{"formula": "ordered Ba0.5Sr0.5Cl2", "sg": "P4/mmm, tetragonal", "case": "under biaxial strain of +2.4% in the (110) plane", "xc": "PBE0", "theoretical Eg (direct) [eV]": 7.089}
{"formula": "SrCaSnPbTe4", "sg": "P2/m, monoclinic", "case": "+2% [010] uniaxial strain", "xc": "DFT-HSE06", "cell volume per atom [A^3/atom]": 34.8}
{"formula": "Ag2YGaGeO6", "sg": "C2, monoclinic", "case": "under 1.5 GPa pressure", "xc": "DFT-r2SCAN", "CBM effective mass [m_e]": 0.47}
{"formula": "cobalt(II) niobate", "sg": "P42/mnm, tetragonal", "xc": "GW (G₀W₀@r²SCAN)", "theoretical band gap [eV]": 2.00}